Calculated properties

We ran r²SCAN on KIr2O4 (space group Pmmn) (remark: the magnetic order is undecided) and found that its net spin moment is 0.1 Bohr magnetons per atom.
We ran r2SCANh on YTaN2 (space group P6_3/mmc) and found that its net spin moment is 0.0 Bohr magnetons per atom.
When TbNiGe (space group I4_1md) is calculated with r²SCAN (remark: 4f moments left out), the net spin moment is 0.0 Bohr magnetons per atom.
When Mn2Rh4GaBi2 (space group Cmcm) is calculated with r²SCAN (remark: the magnetic order is undecided), the net spin moment is 1.0 Bohr magnetons per atom.
We ran r²SCAN on CuAl2Hf2N5 (space group R-3m) and found that its net spin moment is 0.0 Bohr magnetons per atom.
When V5O8(PO4)3 (space group P4/n) is calculated with r²SCAN, the net spin moment is 0.0 Bohr magnetons per atom.
We ran r2SCAN+rVV10 on ScAlSiTe (space group P-3m1) and found that its net spin moment is 0.0 Bohr magnetons per atom.
We ran r²SCAN on K2ZnCoO4 (space group Pc) and found that its net spin moment is 0.0 Bohr magnetons per atom.
When Rh2InAl (space group P4/mmm) is calculated with r2SCAN+rVV10, the net spin moment is 0.0 Bohr magnetons per atom.
When Ba16HgPt7O24 (space group Cmmm) is calculated with HSE, the net spin moment is 0.0 Bohr magnetons per atom.
We ran r²SCAN on CsCe24O48 (space group C2/m) (remark: the magnetic order is undecided) and found that its net spin moment is 0.0 Bohr magnetons per atom.
We ran r²SCAN on HgZn2Si3As6 (space group I2_12_12_1) and found that its net spin moment is 0.0 Bohr magnetons per atom.
When WRu2Ir (space group Cmcm) is calculated with r²SCAN, the net spin moment is 0.0 Bohr magnetons per atom.
When ZrFe3 (space group R-3m) is calculated with r²SCAN, the net spin moment is 1.5 Bohr magnetons per atom.
We ran r²SCAN on Y2Hf3Te2 (space group I4/mmm) and found that its net spin moment is 0.0 Bohr magnetons per atom.
When B-Ta2O5 (space group C2/c) is calculated with GGA-PBEsol, the net spin moment is 0.0 Bohr magnetons per atom.
When MgZrCo4 (space group F-43m) is calculated with r²SCAN, the net spin moment is 0.9 Bohr magnetons per atom.
When Ba12Mn23BeP24 (space group I222) is calculated with r2SCANh (remark: the magnetic order is undecided), the net spin moment is 0.1 Bohr magnetons per atom.
When Ti4C3Bi (space group P21/m) is calculated with r²SCAN (remark: the magnetic order is undecided), the net spin moment is 0.0 Bohr magnetons per atom.
We ran HSEsol on Cs2InAlF6 (space group Fm-3m) and found that its net spin moment is 0.0 Bohr magnetons per atom.
When Bi23RuO37 (space group P1) is calculated with r²SCAN, the net spin moment is 0.0 Bohr magnetons per atom.
When Hf4Sn2C3 (space group P-3m1) is calculated with r²SCAN, the net spin moment is 0.0 Bohr magnetons per atom.
When columbite-type SnO2 is calculated with HSE, the net spin moment is 0.0 Bohr magnetons per atom.
When CoThN (space group P4_2/mmc) is calculated with r²SCAN, the net spin moment is 0.0 Bohr magnetons per atom.